Computed values

When a pair made of a magnesium atom occupying a hafnium lattice site and a silicon atom occupying a hafnium lattice site in monoclinic hafnium dioxide (lowest-energy configuration for each charge state) is calculated with r2SCAN (remark: not checked against measurements), the minimum eigenvalue of the elastic dipole tensor P(q = -2), electron chemical potential at the VBM (positive for a defect that expands the host) is -9.9 eV, the intermediate principal value of the elastic dipole tensor (positive = expansive) for charge state -2, Fermi level at the VBM is 1.3 eV and the P1 in the -2 charge state for EF = Ev (elastic dipole principal values ordered P1 ≥ P2 ≥ P3, positive for dilatation of the crystal) is 9.2 eV. We ran HSE06 on Ge on Al's site next to N on O's site in α-Al2O3 (space group R-3c) (in its lowest form at each charge) (remark: the pair may not be bound; not checked against measurements) and found that its minimum eigenvalue of the elastic dipole tensor P(q = -2), electron chemical potential at the VBM (positive for a defect that expands the host) is 8.3 eV, its intermediate principal value of the elastic dipole tensor (positive = expansive) for charge state -2, Fermi level at the VBM is 34.8 eV and its P1 in the -2 charge state for EF = Ev (elastic dipole principal values ordered P1 ≥ P2 ≥ P3, positive for dilatation of the crystal) is 37.7 eV. We ran r2SCAN on a pair made of a beryllium atom occupying a silicon lattice site and a phosphorus atom occupying a silicon lattice site in 4H-silicon carbide (lowest-energy configuration for each charge state) (remark: not checked against measurements) and found that its minimum eigenvalue of the elastic dipole tensor P(q = -1), electron chemical potential at the VBM (positive for a defect that expands the host) is -7.0 eV, its intermediate principal value of the elastic dipole tensor (positive = expansive) for charge state -1, Fermi level at the VBM is -6.3 eV and its P1 in the -1 charge state for EF = Ev (elastic dipole principal values ordered P1 ≥ P2 ≥ P3, positive for dilatation of the crystal) is -2.0 eV. When a pair made of a substitutional aluminum impurity and a substitutional phosphorus impurity in diamond-cubic germanium (lowest-energy configuration for each charge state) is calculated with HSE06, the lowest eigenvalue of the elastic dipole tensor in charge state 0 (positive for lattice expansion) is -1.6 eV, the second-largest principal component of the elastic dipole tensor for charge state 0 (positive if the defect expands the lattice) is -1.3 eV and the maximum eigenvalue of the elastic dipole tensor Pij for q = 0 (positive = expansive) is -1.3 eV. When a pair made of an aluminum atom occupying a silicon lattice site and a sulfur atom occupying an oxygen lattice site in α-quartz silicon dioxide (lowest-energy configuration for each charge state) is calculated with HSE06 (remark: the supercell may bias an open shell's anisotropy; not checked against measurements), the lowest eigenvalue of the elastic dipole tensor in charge state 0 (positive for lattice expansion) is 1.3 eV, the second-largest principal component of the elastic dipole tensor for charge state 0 (positive if the defect expands the lattice) is 4.1 eV and the maximum eigenvalue of the elastic dipole tensor Pij for q = 0 (positive = expansive) is 8.3 eV. When Fe on Ga's site next to Zr on Ga's site in β-Ga2O3 (space group C2/m) (in its lowest form at each charge) is calculated with HSE06 (remark: the supercell may bias an open shell's anisotropy; not checked against measurements), the minimum eigenvalue of the elastic dipole tensor P(q = +1), electron chemical potential at the VBM (positive for a defect that expands the host) is 10.1 eV, the intermediate principal value of the elastic dipole tensor (positive = expansive) for charge state +1, Fermi level at the VBM is 11.7 eV and the P1 in the +1 charge state for EF = Ev (elastic dipole principal values ordered P1 ≥ P2 ≥ P3, positive for dilatation of the crystal) is 12.7 eV. We ran r2SCAN on Mg on C's site next to interstitial H in C (space group Fd-3m) (in its lowest form at each charge) and found that its minimum eigenvalue of the elastic dipole tensor P(q = -1), electron chemical potential at the VBM (positive for a defect that expands the host) is 25.0 eV, its intermediate principal value of the elastic dipole tensor (positive = expansive) for charge state -1, Fermi level at the VBM is 42.3 eV and its P1 in the -1 charge state for EF = Ev (elastic dipole principal values ordered P1 ≥ P2 ≥ P3, positive for dilatation of the crystal) is 44.8 eV. We ran DD-r2SCAN on a pair made of an aluminum atom occupying a zirconium lattice site and an yttrium atom occupying a zirconium lattice site in HfZrO4 (HZO) (space group Pc) (alloy with ordered site occupancies, energetically preferred defect structure taken separately for each charge) (remark: the pair may not be bound; not checked against measurements) and found that its minimum eigenvalue of the elastic dipole tensor P(q = -2), electron chemical potential at the VBM (positive for a defect that expands the host) is -0.5 eV, its intermediate principal value of the elastic dipole tensor (positive = expansive) for charge state -2, Fermi level at the VBM is 2.8 eV and its P1 in the -2 charge state for EF = Ev (elastic dipole principal values ordered P1 ≥ P2 ≥ P3, positive for dilatation of the crystal) is 15.9 eV. We ran r2SCAN on a pair made of a beryllium atom occupying an indium lattice site and a magnesium atom occupying an indium lattice site in ZB indium(III) phosphide (lowest-energy configuration for each charge state) (remark: the pair may not be bound) and found that its minimum eigenvalue of the elastic dipole tensor P(q = -2), electron chemical potential at the VBM (positive for a defect that expands the host) is -12.1 eV, its intermediate principal value of the elastic dipole tensor (positive = expansive) for charge state -2, Fermi level at the VBM is -11.7 eV and its P1 in the -2 charge state for EF = Ev (elastic dipole principal values ordered P1 ≥ P2 ≥ P3, positive for dilatation of the crystal) is -11.5 eV. We ran DD-r2SCAN on a pair made of a germanium atom occupying an aluminum lattice site and a titanium atom occupying an aluminum lattice site in w-aluminum nitride (lowest-energy configuration for each charge state) (remark: the pair may not be bound; not checked against measurements) and found that its minimum eigenvalue of the elastic dipole tensor P(q = +2), electron chemical potential at the VBM (positive for a defect that expands the host) is -1.3 eV, its intermediate principal value of the elastic dipole tensor (positive = expansive) for charge state +2, Fermi level at the VBM is -0.3 eV and its P1 in the +2 charge state for EF = Ev (elastic dipole principal values ordered P1 ≥ P2 ≥ P3, positive for dilatation of the crystal) is 14.8 eV. We ran r2SCAN on a gold interstitial defect in Si2N2O (disilicon dinitride oxide) (space group Cmc2_1) (in the lowest-energy configuration along its migration path) (remark: a rival form or path lies close; not checked against measurements) and found that its minimum eigenvalue of the elastic dipole tensor P(q = -1), electron chemical potential at the VBM (positive for a defect that expands the host) is 8.5 eV, its intermediate principal value of the elastic dipole tensor (positive = expansive) for charge state -1, Fermi level at the VBM is 12.6 eV and its P1 in the -1 charge state for EF = Ev (elastic dipole principal values ordered P1 ≥ P2 ≥ P3, positive for dilatation of the crystal) is 20.7 eV. We ran HSE06 on a pair made of a zinc atom occupying a gallium lattice site and a hydrogen interstitial defect in wurtzite gallium(III) nitride (lowest-energy configuration for each charge state) (remark: not checked against measurements) and found that its lowest eigenvalue of the elastic dipole tensor in charge state 0 (positive for lattice expansion) is 7.3 eV, its second-largest principal component of the elastic dipole tensor for charge state 0 (positive if the defect expands the lattice) is 7.3 eV and its maximum eigenvalue of the elastic dipole tensor Pij for q = 0 (positive = expansive) is 11.5 eV. We ran r2SCAN on Cl on O's site next to La on Zr's site in monoclinic ZrO2 (space group P21/c) (in its lowest form at each charge) (remark: not checked against measurements) and found that its minimum eigenvalue of the elastic dipole tensor P(q = +2), electron chemical potential at the VBM (positive for a defect that expands the host) is 16.1 eV, its intermediate principal value of the elastic dipole tensor (positive = expansive) for charge state +2, Fermi level at the VBM is 28.2 eV and its P1 in the +2 charge state for EF = Ev (elastic dipole principal values ordered P1 ≥ P2 ≥ P3, positive for dilatation of the crystal) is 30.9 eV. When a pair made of an arsenic atom occupying a germanium lattice site and a gallium atom occupying a germanium lattice site in rutile germanium oxide (space group P4_2/mnm) (lowest-energy configuration for each charge state) is calculated with DD-r2SCAN (remark: not checked against measurements), the lowest eigenvalue of the elastic dipole tensor in charge state 0 (positive for lattice expansion) is 2.1 eV, the second-largest principal component of the elastic dipole tensor for charge state 0 (positive if the defect expands the lattice) is 2.3 eV and the maximum eigenvalue of the elastic dipole tensor Pij for q = 0 (positive = expansive) is 2.8 eV. When Al on La's site next to Ge on La's site in hexagonal La2O3 (space group P-3m1) (in its lowest form at each charge) is calculated with r2SCAN (remark: not checked against measurements), the minimum eigenvalue of the elastic dipole tensor P(q = -1), electron chemical potential at the VBM (positive for a defect that expands the host) is -19.3 eV, the intermediate principal value of the elastic dipole tensor (positive = expansive) for charge state -1, Fermi level at the VBM is -13.9 eV and the P1 in the -1 charge state for EF = Ev (elastic dipole principal values ordered P1 ≥ P2 ≥ P3, positive for dilatation of the crystal) is -0.6 eV.